Calculated properties

Q: What does rVV10 give for AlGa2B2N5 (Imm2) (remark: doubtful)?
A: The hole conductivity effective mass (directional harmonic mean) is 0.837 m_e.

Q: What does r2SCAN give for CuPt-ordered InAs0.5Sb0.5?
A: The formation energy is -0.29 eV per atom.